Computed values

Calculations on Al3Tm (space group #221) with HSE06 yield an average DOS within approximately ±0.2 eV of the Fermi level of 0.403 states/eV per atom, a spin polarization around the Fermi energy of -36.29 % and a largest on-site spin moment of 1.149 μ_B. Calculations on AlIn4P4Sb (space group #8) with r2SCAN yield an average volume per atom of 26.4 Å^3/atom. Calculations on the (11-20) face of ZnCs4As2 (space group #166) (film thickness 15.4 Å) with r2SCAN yield a calculated Eg^dir of 0.817 eV. Calculations on the (11-20) face of CsO3Cl (space group #160) (film thickness 12.7 Å) with AM05 yield an ionization potential (IP) of 6.18 eV. With vdW-DF-cx, we obtain for the (001) face of BiYLa (space group #139) (film thickness 8.9 Å) an average DOS within approximately ±0.2 eV of the Fermi level of 0.945 states/eV per atom. With N12, we obtain for the (10-11) surface of Hf4C3 (space group R-3m) (14.1 Å film) (remark: doubtful: it includes the strain energy of another functional's geometry) a γ_surf of 3.41 J/m2. With r²SCAN+SOC, we obtain for a Sr atom occupying a vanadium lattice site (Sr_V) in D022 Al3V (substituted fraction x = 1/9) an average DOS within approximately ±0.4 eV of the Fermi level of 0.292 states/eV per atom. Calculations on a neutral Sn vacancy (V_Sn) in SnZrHf (space group #62) (24-site supercell, all Δμ = 0 relative to the elemental phases) with r²SCAN+SOC (remark: doubtful: it includes the strain energy of another functional's geometry) yield an E_f of 3.74 eV. With r²SCAN+SOC, we obtain for the (110) face of AlGa4La (space group #63) (film thickness 8.6 Å) (remark: doubtful: it includes the strain energy of another functional's geometry) a γ_surf of 0.60 J/m2. With SG4, we obtain for the (001) face of MoNb10 (space group #12) (film thickness 6.2 Å) (remark: doubtful: it includes the strain energy of another functional's geometry) a γ_surf of 2.78 J/m2. Calculations on MnRbCsI6 (space group #216) with MS0 yield an average volume per atom of 42.8 Å^3/atom. Calculations on an Au atom occupying a Nb lattice site (Au_Nb) (5-fold site) in Nb5Ba2O9 (space group #123) (substituted fraction x = 1/10) with LDA (remark: doubtful: it includes the strain energy of another functional's geometry) yield a substitution energy of 4.91 eV. Calculations on a Cl atom occupying a Se lattice site (Cl_Se) (site 2 of 2) in Ba5SSe4 (space group #71) (substituted fraction x = 1/20) with optB88-vdW yield a calculated largest eigenvalue gap in the neighborhood of the Fermi level of 2.353 eV and a calculated gap between the highest occupied and lowest unoccupied levels of 0.000 eV. Calculations on the (100) face of ZnSc2 (space group #62) (film thickness 12.3 Å) with r²SCAN-L yield a calculated band-gap energy of 0.00 eV. Calculations on SnGeO4 (space group I41md) with PBEsol yield an average volume per atom of 10.8 Å^3/atom. With HSE06, we obtain for the (110) face of PdSc3O (space group #63) (film thickness 12.7 Å) (remark: doubtful: it includes the strain energy of another functional's geometry) a γ_surf of 1.35 J/m2. With PBEsol, we obtain for a F atom occupying an O lattice site (F_O) in corundum-type Ti2O3 (space group #167) (with 4.17% fluorine) an average DOS within approximately ±0.4 eV of the Fermi level of 0.599 states/eV per atom. With PBEsol, we obtain for the (11-20) face of AlLaSi2 (space group #164) (film thickness 8.3 Å) a γ_surf of 1.07 J/m2. Calculations on a neutral Cl vacancy (V_Cl) (site 1 of 2) in IrLiNa2Cl6 (space group #146) (40-atom simulation cell) with HSE06 yield a calculated largest eigenvalue gap in the neighborhood of the Fermi level of 2.811 eV, a calculated gap between the highest occupied and lowest unoccupied levels of 2.811 eV, a total magnetization of the cell of 1 μ_B and a largest on-site spin moment of 0.711 μ_B. With HSE06, we obtain for a Ga atom occupying an Al lattice site (Ga_Al) in Al2Zr2Si2C5 (space group #166) (with 25% gallium) an average DOS within approximately ±0.4 eV of the Fermi level of 0.101 states/eV per atom. Calculations on the (001) surface of Zr4NbC4 (space group I4/m) (4.7 Å film) with r²SCAN+SOC yield a vacuum work function of 3.31 eV. Calculations on Mo10B4AsP (space group #97) with PBEsol yield an average DOS within approximately ±0.4 eV of the Fermi level of 0.662 states/eV per atom, a G_Hill of 122.8 GPa, a Hill Young's modulus EH of 322.7 GPa, a maximum zone-centre phonon frequency ω_max of the modelled cell of 602.3 cm^-1, a mixing enthalpy with respect to I4/mcm Mo5B2P and I4/mcm Mo5B2As of 1.147 meV atom⁻¹ and a Poisson's ratio (Hill) of 0.314. With HSEsol, we obtain for Ba substituting for Rb in RbK2Bi (space group Fm-3m) (1 in 8) a calculated largest eigenvalue gap in the neighborhood of the Fermi level of 0.417 eV and a largest on-site spin moment of 0.010 μ_B. Calculations on the (100) face of MoTa2 (space group #12) (film thickness 16.0 Å) with EAM (force field) yield a γ_surf of 2.45 J/m2. With LDA, we obtain for an As atom occupying a Ge lattice site (As_Ge) (site 1 of 5) in Sn4Si4C3Ge5 (space group #1) (substituted fraction x = 1/10) an average DOS within approximately ±0.4 eV of the Fermi level of 0.155 states/eV per atom. Calculations on Ca3Pd4Sn2 (space group C2/m) with vdW-DF2 (remark: doubtful: it includes the strain energy of another functional's geometry) yield an E_f of -0.70 eV per atom. Calculations on an Ir atom occupying a Pt lattice site (Ir_Pt) in cubic Laves phase Pt2Yb (substituted fraction x = 1/16) with HSE06 (remark: doubtful: it includes the strain energy of another functional's geometry) yield a substitution energy of 0.78 eV. Calculations on Cl substituting for Se (3-fold site) in Sb6Se4Te5 (space group C2/m) (1 in 12) with HSE06+D3(BJ) (remark: doubtful: it includes the strain energy of another functional's geometry) yield a substitution energy of -0.23 eV. With HSE06, we obtain for Cu3BiSe4 (space group Pmn21) an average DOS within approximately ±0.4 eV of the Fermi level of 0.291 states/eV per atom. With r2SCAN, we obtain for MnNi6Al (space group P4/mmm) an a of 5.006 Å, a length of lattice vector c of 3.537 Å, a crystal density of 8.132 g/cm³, an average nearest-neighbor distance of 2.496 Å and an average distance d_avg from Al to the 12 nearest atoms of 2.498 Å. With r2SCAN, we obtain for the (100) face of Ga2Zn2Y (space group #129) (film thickness 6.1 Å) a γ_surf of 1.24 J/m2. Calculations on the (100) face of Ni4Pt2Co (space group #12) (film thickness 8.4 Å) with PBEsol yield a γ_surf of 2.39 J/m2.